Relaxed structures from a DFT study of the reaction O-Zr(MeCp)2(OMe)* + NH3 → O-Zr(MeCp)2(NH2)* + MeOH (co-reactant's ligand exchange; following O-H* + Zr(MeCp)2Me(OMe) → O-Zr(MeCp)2(OMe)* + CH4; the grafted Zr is bonded to one O of the surface) on α-cristobalite SiO2(101) with 4.9 single silanols per nm²

They can include metastable forms, forms that only their symmetry keeps from distorting, and reference structures, such as a clean host or a free molecule. Many lattices were held, and may come from another functional. Learned potentials proposed many of the starting structures, and made any amorphous part.

A slab (13 C, 35 H, 1 N, 65 O, 32 Si and 1 Zr atoms), relaxed in r2SCAN+rVV10 with the first 40 atoms held:
147
Lattice="12.8567 0 0 -2.0524 12.6918 0 0 0 27.5" pbc="T T F"
H 7.08 2.814 6
H 3.353 5.987 6
H -0.375 9.16 6
H 8.755 12.333 6
H 1.73 0.184 6.474
H 10.859 3.357 6.474
H 7.132 6.53 6.474
H 3.405 9.703 6.474
O 5.86 1.102 7.332
O 2.133 4.275 7.332
O 11.262 7.448 7.332
O 7.535 10.621 7.332
Si 6.589 2.542 7.355
Si 2.862 5.715 7.355
Si -0.866 8.888 7.355
Si 8.264 12.061 7.355
Si 2.254 0.294 7.843
O 9.266 0.518 7.774
Si 11.383 3.467 7.843
O 5.539 3.691 7.774
Si 7.656 6.64 7.843
O 1.812 6.864 7.774
Si 3.929 9.813 7.843
O 10.942 10.037 7.774
O 0 2.816 7.898
O 9.129 5.989 7.898
O 5.402 9.162 7.898
O 1.675 12.335 7.898
Si 5.232 0.017 8.345
O 2.383 1.84 8.29
Si 1.505 3.19 8.345
O 11.512 5.013 8.29
Si 10.634 6.363 8.345
O 7.785 8.186 8.29
Si 6.907 9.536 8.345
O 4.058 11.358 8.29
O 7.806 2.577 8.414
O 4.078 5.75 8.414
O 0.351 8.923 8.414
O 9.48 12.096 8.414
Si 9.11 1.722 8.847
Si 5.378 4.89 8.849
Si 10.774 11.237 8.85
O 10.409 2.68 8.865
O 6.679 5.849 8.866
Si 1.652 8.065 8.859
O 2.954 9.022 8.866
O -0.774 12.187 8.869
O 5.254 0.641 9.83
O 1.547 3.83 9.826
O 10.676 7.012 9.82
O 6.88 10.185 9.831
O 8.95 1.148 10.346
O 5.198 4.273 10.332
O 10.514 10.656 10.333
O 1.478 7.495 10.364
O 0.143 2.123 11.235
O 9.21 5.338 11.2
Si 4.621 0.409 11.292
Si 0.898 3.557 11.271
Si 10.005 6.749 11.256
O 5.474 8.542 11.3
Si 6.258 9.961 11.307
O 1.81 11.673 11.329
O 3.59 1.616 11.606
O -0.143 4.745 11.613
O 8.983 7.946 11.603
O 5.262 11.159 11.728
Si 11.072 10.819 11.843
Si 9.451 1.375 11.867
Si 5.696 4.503 11.854
Si 1.948 7.691 11.906
O -0.316 10.167 11.928
O 10.915 0.75 12.131
O 7.17 3.89 12.113
O 9.581 2.945 12.24
O 5.813 6.076 12.174
O 3.421 7.077 12.159
O -1.637 12.377 12.248
Si 8.712 4.3 12.345
O 2.048 9.247 12.32
O 5.794 0.49 12.397
Si 12.473 1.08 12.366
O 2.052 3.585 12.407
O 11.161 6.741 12.389
Si 4.975 7.442 12.386
O 7.471 9.967 12.38
Si 1.173 10.61 12.381
Si -0.372 5.881 12.747
Si 8.764 9.075 12.744
O 8.397 0.634 12.827
Si 3.384 2.734 12.76
O 4.663 3.73 12.835
O 0.897 6.877 12.838
O 10.06 10.04 12.843
Si 5.061 12.333 12.838
O -0.136 1.75 13.837
O 8.919 5.001 13.807
O 5.232 7.992 13.892
O 1.067 11.225 13.863
H 0.784 1.718 14.14
H 6.165 8.09 14.133
O 3.063 2.05 14.195
H 9.82 4.95 14.159
O -0.718 5.161 14.171
O 8.397 8.348 14.162
H -0.363 4.273 14.3
H 8.722 7.447 14.278
H 1.764 11.711 14.342
O 4.82 11.794 14.321
H 6.817 2.397 14.402
H 3.695 1.432 14.618
H 3.082 9.218 14.814
H 9.035 1.096 15.197
C 7.044 2.082 15.413
H 4.729 3.519 15.607
O 4.38 0.08 15.762
C 8.223 1.409 15.837
H 5.651 9.57 15.794
C 2.752 9.201 15.854
H 1.731 9.583 15.898
H 2.371 0.474 16.035
H 2.731 8.15 16.163
Zr 4.32 12.415 16.169
C 6.228 2.31 16.546
C 1.139 12.629 16.521
C 4.958 3.093 16.584
C 5.09 10.027 16.595
H 0.846 11.576 16.602
C 3.683 9.978 16.724
H 4.1 2.487 16.888
C 8.12 1.197 17.225
H 5.05 3.919 17.296
H 3.32 0.343 17.533
C 5.617 10.838 17.625
C 6.872 1.718 17.66
H 6.665 11.047 17.784
H 8.859 0.72 17.853
C 3.349 10.767 17.86
H 2.349 10.93 18.238
C 4.533 11.294 18.419
H 6.484 1.698 18.67
H 4.587 11.945 19.28
H 3.916 1.825 19.567
N 4.38 1.135 20.15
H 3.724 0.367 20.259
H 4.474 1.558 21.068

A slab (13 C, 35 H, 1 N, 65 O, 32 Si and 1 Zr atoms), relaxed in r2SCAN+rVV10 with the first 40 atoms held:
147
Lattice="12.8567 0 0 -2.0524 12.6918 0 0 0 27.5" pbc="T T F"
H 7.08 2.814 6
H 3.353 5.987 6
H -0.375 9.16 6
H 8.755 12.333 6
H 1.73 0.184 6.474
H 10.859 3.357 6.474
H 7.132 6.53 6.474
H 3.405 9.703 6.474
O 5.86 1.102 7.332
O 2.133 4.275 7.332
O 11.262 7.448 7.332
O 7.535 10.621 7.332
Si 6.589 2.542 7.355
Si 2.862 5.715 7.355
Si -0.866 8.888 7.355
Si 8.264 12.061 7.355
Si 2.254 0.294 7.843
O 9.266 0.518 7.774
Si 11.383 3.467 7.843
O 5.539 3.691 7.774
Si 7.656 6.64 7.843
O 1.812 6.864 7.774
Si 3.929 9.813 7.843
O 10.942 10.037 7.774
O 0 2.816 7.898
O 9.129 5.989 7.898
O 5.402 9.162 7.898
O 1.675 12.335 7.898
Si 5.232 0.017 8.345
O 2.383 1.84 8.29
Si 1.505 3.19 8.345
O 11.512 5.013 8.29
Si 10.634 6.363 8.345
O 7.785 8.186 8.29
Si 6.907 9.536 8.345
O 4.058 11.358 8.29
O 7.806 2.577 8.414
O 4.078 5.75 8.414
O 0.351 8.923 8.414
O 9.48 12.096 8.414
Si 9.11 1.722 8.847
Si 5.378 4.89 8.847
Si 10.776 11.237 8.85
O 10.409 2.68 8.865
O 6.679 5.849 8.866
Si 1.652 8.064 8.856
O 2.953 9.022 8.866
O -0.774 12.189 8.869
O 5.254 0.667 9.815
O 1.551 3.82 9.831
O 10.68 7.007 9.822
O 6.849 10.187 9.837
O 8.953 1.139 10.342
O 5.2 4.264 10.325
O 10.533 10.654 10.336
O 1.482 7.47 10.352
O 0.155 2.111 11.245
O 9.234 5.315 11.204
Si 4.625 0.412 11.274
Si 0.911 3.544 11.281
Si 10.017 6.733 11.259
O 5.495 8.522 11.318
Si 6.256 9.955 11.329
O 1.838 11.661 11.28
O 3.576 1.598 11.609
O -0.13 4.731 11.625
O 8.989 7.924 11.607
Si 5.713 4.483 11.843
Si 11.1 10.809 11.845
O 5.242 11.111 11.824
Si 9.458 1.348 11.864
Si 1.97 7.666 11.887
O -0.282 10.17 11.934
O 10.926 0.725 12.12
O 7.186 3.864 12.091
O 3.438 7.041 12.139
O 9.592 2.916 12.247
O 5.84 6.053 12.171
Si 8.725 4.273 12.342
O 2.087 9.227 12.271
Si 1.225 10.596 12.343
O -1.619 12.365 12.262
O 5.805 0.509 12.364
Si 12.48 1.064 12.37
O 2.062 3.571 12.421
O 11.177 6.733 12.39
Si 4.99 7.411 12.385
O 7.497 9.964 12.373
Si 8.782 9.064 12.739
O 8.41 0.593 12.814
Si 3.399 2.719 12.767
O 4.68 3.714 12.824
Si -0.355 5.875 12.751
O 0.915 6.872 12.832
O 10.09 10.015 12.836
Si 5.034 12.34 12.884
O -0.143 1.73 13.846
O 8.917 4.973 13.807
O 1.192 11.208 13.827
O 5.228 7.934 13.905
H 0.773 1.695 14.159
O 3.117 2.042 14.212
H 9.813 4.916 14.168
O -0.697 5.166 14.182
H 6.157 8.008 14.169
O 8.417 8.347 14.163
H 7.006 2.215 14.256
H -0.343 4.279 14.313
H 8.759 7.453 14.289
H 1.927 11.668 14.28
O 4.734 11.933 14.391
H 3.753 1.388 14.58
H 3.183 9.488 14.758
H 9.154 0.8 15.065
C 7.305 2.033 15.281
H 5.891 9.883 15.402
H 5.431 4.097 15.609
H 0.38 12.453 15.611
O 4.467 0.08 15.678
C 8.441 1.294 15.708
C 3.044 9.273 15.818
H 3.149 8.189 15.934
H 2.024 9.549 16.096
H 4.478 2.797 16.282
C 5.426 10.175 16.33
C 1.175 12.623 16.341
Zr 4.412 12.556 16.331
C 6.624 2.513 16.419
C 5.4 3.372 16.427
C 4.056 9.989 16.647
H 2.959 0.832 16.913
H 1.176 11.758 17.021
C 8.465 1.32 17.118
H 5.317 3.929 17.364
C 6.046 10.887 17.372
H 7.088 11.172 17.406
C 7.346 2.06 17.554
H 9.214 0.869 17.753
C 3.845 10.592 17.908
H 4.713 1.593 18.205
N 5.077 0.657 18.361
H 2.901 10.595 18.438
C 5.063 11.164 18.355
H 4.283 0.061 18.569
H 7.11 2.298 18.583
H 5.656 0.693 19.191
H 5.235 11.672 19.295

A slab (13 C, 35 H, 1 N, 65 O, 32 Si and 1 Zr atoms), relaxed in r2SCAN+rVV10 with the first 40 atoms held:
147
Lattice="12.8567 0 0 -2.0524 12.6918 0 0 0 27.5" pbc="T T F"
H 7.08 2.814 6
H 3.353 5.987 6
H -0.375 9.16 6
H 8.755 12.333 6
H 1.73 0.184 6.474
H 10.859 3.357 6.474
H 7.132 6.53 6.474
H 3.405 9.703 6.474
O 5.86 1.102 7.332
O 2.133 4.275 7.332
O 11.262 7.448 7.332
O 7.535 10.621 7.332
Si 6.589 2.542 7.355
Si 2.862 5.715 7.355
Si -0.866 8.888 7.355
Si 8.264 12.061 7.355
Si 2.254 0.294 7.843
O 9.266 0.518 7.774
Si 11.383 3.467 7.843
O 5.539 3.691 7.774
Si 7.656 6.64 7.843
O 1.812 6.864 7.774
Si 3.929 9.813 7.843
O 10.942 10.037 7.774
O 0 2.816 7.898
O 9.129 5.989 7.898
O 5.402 9.162 7.898
O 1.675 12.335 7.898
Si 5.232 0.017 8.345
O 2.383 1.84 8.29
Si 1.505 3.19 8.345
O 11.512 5.013 8.29
Si 10.634 6.363 8.345
O 7.785 8.186 8.29
Si 6.907 9.536 8.345
O 4.058 11.358 8.29
O 7.806 2.577 8.414
O 4.078 5.75 8.414
O 0.351 8.923 8.414
O 9.48 12.096 8.414
Si 9.107 1.724 8.835
Si 5.38 4.89 8.847
Si 10.772 11.235 8.847
O 10.409 2.677 8.867
O 6.679 5.852 8.866
Si 1.652 8.067 8.864
O 2.956 9.021 8.864
O -0.775 12.184 8.869
O 1.564 3.814 9.832
O 10.686 7.013 9.82
O 6.908 10.183 9.829
O 5.239 0.612 9.852
O 8.893 1.145 10.321
O 5.221 4.262 10.326
O 10.495 10.627 10.316
O 1.489 7.53 10.386
O 9.241 5.324 11.198
Si 4.616 0.39 11.329
O 0.139 2.133 11.253
Si 0.929 3.542 11.288
Si 10.029 6.738 11.259
O 5.47 8.539 11.267
Si 6.275 9.942 11.291
O 1.775 11.67 11.364
O -0.102 4.75 11.608
O 8.998 7.926 11.617
O 3.62 1.611 11.683
O 5.282 11.144 11.7
Si 9.466 1.357 11.812
Si 5.725 4.51 11.843
Si 11.059 10.809 11.819
Si 1.951 7.713 11.934
O -0.336 10.141 11.911
O 10.914 0.686 11.978
O 7.198 3.894 12.117
O 5.841 6.09 12.134
O 9.613 2.919 12.21
O 3.43 7.107 12.182
O -1.629 12.366 12.194
Si 12.448 1.057 12.346
Si 8.749 4.276 12.335
O 5.804 0.424 12.437
O 2.081 3.571 12.424
O 11.182 6.727 12.395
Si 4.994 7.443 12.367
O 2.026 9.261 12.397
O 7.465 9.932 12.389
Si 1.128 10.613 12.42
Si 8.773 9.062 12.746
O 8.422 0.633 12.803
Si 3.43 2.756 12.827
O 4.692 3.778 12.836
Si -0.347 5.867 12.75
O 10.052 10.044 12.841
Si 5.109 12.312 12.807
O 0.91 6.878 12.859
O -0.242 1.645 13.837
O 8.978 4.949 13.808
O 5.3 7.993 13.869
O 1.091 11.231 13.909
H 9.896 4.921 14.122
H 6.245 8.062 14.074
O -0.699 5.126 14.164
O 8.414 8.34 14.173
H 0.404 11.951 14.204
H 0.514 1.145 14.325
O 3.344 2.146 14.31
H -0.34 4.235 14.277
H 8.769 7.45 14.296
O 4.992 11.747 14.314
H 7.123 2.314 14.482
H 2.608 1.435 14.559
H 3.268 9.422 14.729
O 1.698 0.374 14.877
H 9.416 1.043 15.083
H 4.534 0.916 15.192
H 2.252 12.004 15.184
C 7.432 1.984 15.467
N 4.695 0.074 15.765
C 8.644 1.325 15.787
C 2.981 9.286 15.773
H 5.919 9.388 15.842
H 4.838 2.966 15.891
H 1.968 9.671 15.905
H 2.962 8.207 15.954
C 1.475 0.103 16.232
Zr 4.818 12.306 16.197
H 0.4 0.021 16.455
H -0.117 11.838 16.533
H 4.063 0.174 16.556
C 5.36 9.886 16.62
C 6.689 2.165 16.663
C 3.95 9.947 16.693
C 5.425 2.943 16.811
H 1.878 0.898 16.887
H 5.668 3.979 17.066
C 8.641 1.059 17.176
H 4.796 2.554 17.618
H 9.432 0.577 17.732
C 7.428 1.567 17.713
C 5.907 10.639 17.691
C 3.633 10.75 17.827
H 6.96 10.759 17.906
H 2.628 10.98 18.162
C 4.831 11.159 18.452
H 7.131 1.546 18.753
H 4.914 11.769 19.34

A slab (13 C, 35 H, 1 N, 65 O, 32 Si and 1 Zr atoms), relaxed in r2SCAN+rVV10 with the first 40 atoms held:
147
Lattice="12.8567 0 0 -2.0524 12.6918 0 0 0 27.5" pbc="T T F"
H 7.08 2.814 6
H 3.353 5.987 6
H -0.375 9.16 6
H 8.755 12.333 6
H 1.73 0.184 6.474
H 10.859 3.357 6.474
H 7.132 6.53 6.474
H 3.405 9.703 6.474
O 5.86 1.102 7.332
O 2.133 4.275 7.332
O 11.262 7.448 7.332
O 7.535 10.621 7.332
Si 6.589 2.542 7.355
Si 2.862 5.715 7.355
Si -0.866 8.888 7.355
Si 8.264 12.061 7.355
Si 2.254 0.294 7.843
O 9.266 0.518 7.774
Si 11.383 3.467 7.843
O 5.539 3.691 7.774
Si 7.656 6.64 7.843
O 1.812 6.864 7.774
Si 3.929 9.813 7.843
O 10.942 10.037 7.774
O 0 2.816 7.898
O 9.129 5.989 7.898
O 5.402 9.162 7.898
O 1.675 12.335 7.898
Si 5.232 0.017 8.345
O 2.383 1.84 8.29
Si 1.505 3.19 8.345
O 11.512 5.013 8.29
Si 10.634 6.363 8.345
O 7.785 8.186 8.29
Si 6.907 9.536 8.345
O 4.058 11.358 8.29
O 7.806 2.577 8.414
O 4.078 5.75 8.414
O 0.351 8.923 8.414
O 9.48 12.096 8.414
Si 9.106 1.724 8.835
Si 5.38 4.89 8.845
Si 10.774 11.235 8.849
O 10.41 2.676 8.868
O 6.679 5.851 8.866
Si 1.652 8.067 8.866
O 2.957 9.019 8.863
O -0.777 12.189 8.869
O 1.555 3.818 9.831
O 10.683 7.011 9.821
O 6.916 10.183 9.827
O 5.235 0.618 9.852
O 8.887 1.145 10.32
O 5.222 4.258 10.324
O 10.512 10.632 10.323
O 1.49 7.523 10.383
O 9.244 5.326 11.21
Si 4.617 0.369 11.329
O 0.127 2.141 11.254
Si 0.916 3.551 11.284
Si 10.028 6.743 11.261
O 5.482 8.535 11.266
Si 6.281 9.941 11.288
O 1.792 11.649 11.35
O -0.112 4.754 11.618
O 8.997 7.932 11.616
O 3.615 1.591 11.698
O 5.284 11.145 11.683
Si 9.457 1.352 11.812
Si 5.731 4.508 11.838
Si 11.088 10.804 11.825
Si 1.958 7.722 11.93
O -0.312 10.145 11.928
O 10.907 0.679 11.97
O 7.201 3.888 12.117
O 5.846 6.085 12.13
O 9.613 2.912 12.211
O 3.435 7.098 12.172
O -1.627 12.369 12.202
Si 12.439 1.049 12.326
Si 8.751 4.272 12.34
O 5.809 0.424 12.437
O 2.074 3.57 12.414
O 11.182 6.741 12.395
Si 4.997 7.439 12.362
O 2.043 9.26 12.392
O 7.471 9.942 12.387
Si 1.153 10.632 12.471
Si 8.78 9.072 12.744
O 8.421 0.624 12.806
Si 3.427 2.763 12.802
O 4.693 3.772 12.829
Si -0.346 5.884 12.752
O 10.063 10.049 12.841
Si 5.108 12.299 12.801
O 0.919 6.879 12.857
O -0.26 1.644 13.827
O 8.977 4.935 13.817
O 5.307 7.983 13.865
O 1.11 11.288 13.912
H 9.896 4.92 14.127
H 6.253 8.064 14.06
O -0.707 5.155 14.172
O 8.419 8.353 14.172
H 0.426 1.125 14.328
O 3.331 2.196 14.316
H -0.321 4.28 14.309
H 8.781 7.467 14.302
O 4.996 11.706 14.298
H 0.194 12.168 14.399
H 7.106 2.272 14.521
H 2.635 1.532 14.558
H 3.249 9.336 14.682
O 1.67 0.224 14.946
H 2.196 11.992 15.045
H 9.385 0.967 15.086
H 4.561 0.89 15.188
C 7.414 1.918 15.499
N 4.67 0.009 15.704
C 2.928 9.219 15.717
C 8.621 1.243 15.8
H 5.863 9.303 15.847
H 1.921 9.632 15.804
H 4.839 2.928 15.949
H 2.879 8.144 15.915
Zr 4.775 12.225 16.184
C -0.71 12.392 16.219
H -1.784 12.179 16.287
H -0.171 11.453 16.395
H 4.024 0.081 16.485
C 5.292 9.803 16.615
C 6.676 2.078 16.701
C 3.881 9.873 16.658
C 5.419 2.863 16.871
H 1.597 0.418 17.01
C 8.621 0.946 17.182
H 5.67 3.888 17.166
H 9.41 0.446 17.726
C 7.415 1.454 17.736
H 4.782 2.45 17.659
C 5.822 10.547 17.7
C 3.546 10.673 17.789
H 6.871 10.658 17.939
H 2.537 10.907 18.105
C 4.734 11.072 18.441
H 7.124 1.417 18.777
H 4.801 11.675 19.335

A slab (13 C, 35 H, 1 N, 65 O, 32 Si and 1 Zr atoms), relaxed in r2SCAN+rVV10 with the first 40 atoms held:
147
Lattice="12.8567 0 0 -2.0524 12.6918 0 0 0 27.5" pbc="T T F"
H 7.08 2.814 6
H 3.353 5.987 6
H -0.375 9.16 6
H 8.755 12.333 6
H 1.73 0.184 6.474
H 10.859 3.357 6.474
H 7.132 6.53 6.474
H 3.405 9.703 6.474
O 5.86 1.102 7.332
O 2.133 4.275 7.332
O 11.262 7.448 7.332
O 7.535 10.621 7.332
Si 6.589 2.542 7.355
Si 2.862 5.715 7.355
Si -0.866 8.888 7.355
Si 8.264 12.061 7.355
Si 2.254 0.294 7.843
O 9.266 0.518 7.774
Si 11.383 3.467 7.843
O 5.539 3.691 7.774
Si 7.656 6.64 7.843
O 1.812 6.864 7.774
Si 3.929 9.813 7.843
O 10.942 10.037 7.774
O 0 2.816 7.898
O 9.129 5.989 7.898
O 5.402 9.162 7.898
O 1.675 12.335 7.898
Si 5.232 0.017 8.345
O 2.383 1.84 8.29
Si 1.505 3.19 8.345
O 11.512 5.013 8.29
Si 10.634 6.363 8.345
O 7.785 8.186 8.29
Si 6.907 9.536 8.345
O 4.058 11.358 8.29
O 7.806 2.577 8.414
O 4.078 5.75 8.414
O 0.351 8.923 8.414
O 9.48 12.096 8.414
Si 9.106 1.724 8.835
Si 5.38 4.89 8.845
Si 10.774 11.235 8.849
O 10.41 2.676 8.867
O 6.679 5.851 8.866
Si 1.652 8.067 8.865
O 2.957 9.018 8.863
O -0.777 12.19 8.869
O 5.235 0.622 9.85
O 1.555 3.817 9.831
O 10.683 7.011 9.821
O 6.915 10.18 9.828
O 8.886 1.145 10.32
O 5.221 4.259 10.325
O 10.513 10.633 10.323
O 1.488 7.519 10.381
O 9.242 5.324 11.206
Si 4.615 0.364 11.325
O 0.123 2.138 11.251
Si 0.912 3.549 11.282
Si 10.026 6.741 11.26
O 5.485 8.53 11.269
Si 6.281 9.937 11.29
O 1.794 11.642 11.333
O -0.115 4.751 11.616
O 8.995 7.929 11.615
O 3.608 1.581 11.701
O 5.284 11.14 11.686
Si 9.453 1.351 11.813
Si 5.728 4.504 11.84
Si 11.089 10.802 11.826
Si 1.956 7.719 11.927
O -0.31 10.146 11.93
O 10.903 0.677 11.973
O 7.199 3.887 12.119
O 5.841 6.08 12.139
O 9.61 2.911 12.212
O 3.432 7.093 12.168
O -1.631 12.368 12.209
Si 12.435 1.048 12.325
Si 8.749 4.272 12.339
O 5.805 0.419 12.434
O 2.069 3.565 12.414
O 11.179 6.739 12.395
Si 4.992 7.436 12.363
O 2.044 9.257 12.386
O 7.472 9.94 12.389
Si 1.159 10.632 12.466
Si 8.781 9.069 12.744
O 8.416 0.623 12.806
Si 3.422 2.757 12.8
O 4.69 3.762 12.828
Si -0.349 5.882 12.75
O 10.065 10.045 12.841
Si 5.103 12.296 12.803
O 0.917 6.877 12.855
O -0.26 1.65 13.825
O 8.979 4.94 13.813
O 5.296 7.983 13.867
O 1.125 11.298 13.899
H 9.898 4.925 14.122
H 6.242 8.061 14.066
O -0.708 5.151 14.17
O 8.425 8.349 14.173
H 0.42 1.126 14.327
O 3.325 2.199 14.32
H -0.33 4.272 14.3
H 8.777 7.458 14.295
O 4.989 11.706 14.3
H 0.169 12.187 14.414
H 7.066 2.279 14.529
H 2.617 1.567 14.581
H 3.183 9.351 14.709
O 1.642 0.198 14.977
H 2.178 11.99 15.035
H 9.355 0.985 15.075
H 4.534 0.886 15.209
C 7.381 1.923 15.503
N 2.596 12.69 15.711
C 8.594 1.254 15.794
C 2.886 9.226 15.751
H 5.819 9.296 15.825
H -1.733 11.51 15.796
H 2.845 8.149 15.943
H 1.881 9.635 15.863
H 4.813 2.933 15.971
C -0.938 12.204 16.098
Zr 4.757 12.225 16.185
H 3.994 0.054 16.487
C 5.268 9.799 16.605
H -0.16 11.617 16.606
C 6.65 2.074 16.711
C 3.859 9.876 16.675
H 0.7 0.237 16.804
C 5.388 2.848 16.895
C 8.605 0.952 17.176
H 5.629 3.865 17.221
H 9.4 0.454 17.712
C 7.4 1.451 17.738
H 4.748 2.409 17.666
C 5.823 10.54 17.679
C 3.55 10.677 17.813
H 6.877 10.646 17.897
H 2.549 10.918 18.149
C 4.752 11.069 18.442
H 7.115 1.409 18.781
H 4.841 11.671 19.334

A slab (13 C, 35 H, 1 N, 65 O, 32 Si and 1 Zr atoms), relaxed in r2SCAN+rVV10 with the first 40 atoms held:
147
Lattice="12.8567 0 0 -2.0524 12.6918 0 0 0 27.5" pbc="T T F"
H 7.08 2.814 6
H 3.353 5.987 6
H -0.375 9.16 6
H 8.755 12.333 6
H 1.73 0.184 6.474
H 10.859 3.357 6.474
H 7.132 6.53 6.474
H 3.405 9.703 6.474
O 5.86 1.102 7.332
O 2.133 4.275 7.332
O 11.262 7.448 7.332
O 7.535 10.621 7.332
Si 6.589 2.542 7.355
Si 2.862 5.715 7.355
Si -0.866 8.888 7.355
Si 8.264 12.061 7.355
Si 2.254 0.294 7.843
O 9.266 0.518 7.774
Si 11.383 3.467 7.843
O 5.539 3.691 7.774
Si 7.656 6.64 7.843
O 1.812 6.864 7.774
Si 3.929 9.813 7.843
O 10.942 10.037 7.774
O 0 2.816 7.898
O 9.129 5.989 7.898
O 5.402 9.162 7.898
O 1.675 12.335 7.898
Si 5.232 0.017 8.345
O 2.383 1.84 8.29
Si 1.505 3.19 8.345
O 11.512 5.013 8.29
Si 10.634 6.363 8.345
O 7.785 8.186 8.29
Si 6.907 9.536 8.345
O 4.058 11.358 8.29
O 7.806 2.577 8.414
O 4.078 5.75 8.414
O 0.351 8.923 8.414
O 9.48 12.096 8.414
Si 9.104 1.723 8.838
Si 5.38 4.889 8.846
Si 10.775 11.238 8.849
O 10.41 2.673 8.867
O 6.679 5.85 8.866
Si 1.652 8.066 8.862
O 2.955 9.021 8.865
O -0.773 12.188 8.87
O 1.562 3.827 9.825
O 10.685 7.008 9.822
O 6.916 10.179 9.828
O 5.234 0.615 9.852
O 8.871 1.149 10.323
O 5.213 4.254 10.322
O 10.531 10.658 10.338
O 1.48 7.518 10.378
O 0.142 2.12 11.215
O 9.249 5.312 11.206
Si 4.648 0.379 11.342
Si 0.914 3.542 11.269
Si 10.03 6.729 11.263
O 5.48 8.528 11.262
Si 6.277 9.938 11.29
O 1.821 11.649 11.378
O -0.127 4.731 11.607
O 9.004 7.922 11.618
O 3.62 1.577 11.711
O 5.287 11.143 11.682
Si 9.441 1.343 11.818
Si 5.729 4.498 11.836
O 10.903 0.676 11.935
Si 1.957 7.683 11.923
Si 11.072 10.824 11.852
O -0.317 10.18 11.982
O 7.199 3.876 12.099
O 5.85 6.075 12.125
O 3.437 7.076 12.149
O 9.609 2.903 12.22
Si 12.42 1.071 12.308
Si 8.746 4.262 12.339
O -1.645 12.381 12.275
O 5.832 0.42 12.443
O 2.068 3.561 12.401
O 11.189 6.728 12.394
Si 4.998 7.428 12.353
O 2.036 9.23 12.388
O 7.471 9.926 12.385
Si 1.179 10.602 12.439
Si 8.774 9.055 12.75
O 8.431 0.603 12.82
Si 3.421 2.761 12.803
O 4.688 3.763 12.826
Si -0.352 5.854 12.751
O 0.921 6.846 12.85
O 10.056 10.042 12.849
Si 5.117 12.272 12.841
O 12.551 1.751 13.779
O 8.958 4.943 13.809
O 5.279 7.969 13.858
O 1.081 11.249 13.919
H 9.865 4.899 14.149
H 6.218 8.064 14.078
O -0.704 5.113 14.163
O 8.426 8.334 14.176
O 3.301 2.209 14.32
H -0.374 4.209 14.26
H 8.756 7.435 14.292
O 4.998 11.648 14.303
H 0.283 1.22 14.367
H 1.818 11.62 14.545
H 2.548 1.668 14.608
H 6.913 2.231 14.591
H -0.122 12.286 14.556
H 3.132 9.187 14.749
O 1.442 0.243 15.124
H 9.209 0.939 15.132
H 4.36 0.707 15.425
C 7.227 1.865 15.562
C 2.848 9.063 15.795
H 5.783 9.261 15.811
N 2.52 12.469 15.786
C 8.446 1.199 15.853
H 1.834 9.447 15.925
H 10.895 11.533 15.869
H 4.675 2.883 16.032
H 2.834 7.987 15.995
Zr 4.592 12.147 16.208
C -1.182 12.219 16.218
H 1.823 12.281 16.498
C 5.222 9.73 16.604
C 3.812 9.749 16.703
C 6.493 2 16.767
H -0.418 11.644 16.751
H 0.432 0.257 16.9
C 5.23 2.768 16.963
C 8.455 0.888 17.227
H 5.466 3.771 17.334
H 4.577 2.292 17.7
C 5.765 10.484 17.672
H 9.249 0.386 17.762
C 7.239 1.364 17.787
C 3.491 10.523 17.851
H 6.817 10.636 17.868
H 2.489 10.725 18.207
C 4.687 10.965 18.456
H 6.949 1.308 18.828
H 4.767 11.567 19.35
